DFT-PBEsol gives CaCH2O3Cl (space group C2/m) (-0.5% biaxial strain in the (001) plane) (remark: doubtful) a conduction-band effective mass of 3.37 m_0.